Simulation summary

r2SCAN+rVV10 gives Mg20Sb13 (P-1) a shear modulus of 16 GPa and a Young's modulus of 43 GPa.
r2SCANh gives Cu₂₄As₇PoS₃₁I (Cm, #8) a magnetic moment of 0.00 μB per atom.
r2SCAN predicts that Th₂ScC₂As (P6₃/mmc, #194) has a magnetic moment of 0.00 μB per atom.
HSE06 gives Pd₃As (P4₂/n, #86) a magnetic moment of 0.00 μB per atom.
r2SCAN gives YNi₂ (P6/mmm, #191) a bulk modulus of 112 GPa.
PBEsol predicts that NaV2O5 (P21/m) has a bulk modulus of 38 GPa.
r2SCAN+U predicts that CuBe₅O₆(101) (P4₂/mmc, #131) has a work function of 6.15 eV.
r2SCAN+rVV10 gives PbTiSnO6 (Pca21) a density of 7.40 g/cm³, an energy above competing phases of 10 meV/atom and a cohesive energy of 5.29 eV/atom.
In the lab, Na2S2 (P-62m) shows a density of 2.01 g/cm³ (α, Na2O2 type). r2SCAN+rVV10 predicts that α-Na₂S₂ (P6̄2m, #189) has a density of 2.10 g/cm³ and a cohesive energy of 3.12 eV/atom.
r2SCAN+rVV10 predicts that Rb₆Cr₂Se₇ (C2, #5) (remark: the magnetic order is undecided) has a magnetic moment of 0.27 μB per atom.
r2SCAN predicts that Zr13Pd10Cu3Sn13 (P1) has a magnetic moment of 0.00 μB per atom.
r2SCAN+U gives La₂CoSnO₆ (P2₁/c, #14) a magnetic moment of 0.00 μB per atom.
r2SCAN+rVV10 predicts that BiSnTe₃ (R3m, #160) has a volume of 33.2 Å³ per atom.
r2SCAN+rVV10 predicts that BaHf₂SnS₆(010) (Pmc2₁, #26) has a surface energy of 0.22 J/m².
r2SCAN gives Co₂₁AuAl₁₇Te₂ (I4mm, #107) (remark: the magnetic order is undecided) a largest atomic moment of 2.26 μB, a magnetisation of 0.20 T, a size of the spin polarisation at Fermi level of 1 % and a lead of parallel spins over the best other order of 2 meV per magnetic atom.
r2SCAN predicts that Li₁₁Ti₅O₁₆(11̄2) (P1̄, #2) has an adsorption energy of H on an anion of -2.15 eV.
PBEsol predicts that the (110) surface of CaPt2Sn3 (Pn-3m) has a surface energy of 0.92 J/m².
r2SCAN gives Heusler Co₂TiGa(210) a surface energy of 2.66 J/m².
r2SCAN+rVV10 predicts that InSbSe₃(0001) (P321, #150) has a surface energy of 0.11 J/m².
r2SCAN gives Hf₂ZrC₂F₂ (R3̄m, #166) a formation energy of -2.04 eV per atom.
r2SCAN+U predicts that LiBa7Cu4Ir4O24 (P1) has a formation energy of -1.76 eV per atom.
r2SCAN+rVV10 gives CdS2 (Pbca) a volume of 21.3 Å³ per atom.
HSE06 predicts that SrSmInSeS₃ (Pnma, #62) (remark: 4f levels left out) has a computed band gap of 2.37 eV.
r2SCAN predicts that Co₂IrB (Pnma, #62) has a formation energy of -0.13 eV per atom.